First-principles data

| Formula | Symmetry | System | Method | Result |
|---|---|---|---|---|
| TaRuRhCu | Pmmm | - | DFT-HSE06 | mean density of states in a window of roughly ±0.2 eV centred on EF 0.579 states/eV per atom; mean Fermi velocity ⟨vF⟩ 4.013 10⁵ m/s |
| A15 Cr3Pt | - | - | AM05 | mean density of states in a window of roughly ±0.2 eV centred on EF 1.451 states/eV per atom |
| CuAgPb2N2O2 | Pm | - | DFT-PBEsol | mean density of states in a window of roughly ±0.2 eV centred on EF 0.199 states/eV per atom |
| TaRuAl | Imma, #74 | - | DFT-HSE06 | mean density of states in a window of roughly ±0.2 eV centred on EF 0.558 states/eV per atom |
| Zr3Zn | Pm-3m, #221 | - | WC | mean density of states in a window of roughly ±0.2 eV centred on EF 0.902 states/eV per atom |
| ScNi4Ga | F-43m, #216 | - | WC | mean density of states in a window of roughly ±0.2 eV centred on EF 0.725 states/eV per atom |
| NiCuIn4 | P4/mmm, #123 | - | HSE12s+SOC | mean density of states in a window of roughly ±0.2 eV centred on EF 0.284 states/eV per atom |
| Ga5Si | P-62m | on the lattice of Al5Si | DFT-HSE06 | mean density of states in a window of roughly ±0.2 eV centred on EF 0.319 states/eV per atom |
| InAl3N2Sb2 | R3m, #160 | - | DFT-HSE06 | mean density of states in a window of roughly ±0.2 eV centred on EF 0.108 states/eV per atom; elastic stiffness c11 16.62 GPa; elastic stiffness c12 146.1 GPa; elastic stiffness c13 52.53 GPa; elastic stiffness c33 173.0 GPa; elastic stiffness c44 20.39 GPa |
| Zr3C2N | I4/mmm, #139 | - | DFT (LDA) | mean density of states in a window of roughly ±0.2 eV centred on EF 0.227 states/eV per atom |
| BaAgZn2Ga | Imm2, #44 | under 2 GPa pressure | vdW-DF3-opt1 | mean density of states in a window of roughly ±0.2 eV centred on EF 0.494 states/eV per atom |
| LaY3Sb2Se2 | Pm, #6 | (100) in-plane biaxial strain of -0.5% | DFT-PBEsol | mean density of states in a window of roughly ±0.2 eV centred on EF 0.411 states/eV per atom; E_strained − E_unstrained 0.399 meV atom⁻¹; direction-averaged in-plane stress σip (positive for tension) -0.474 GPa |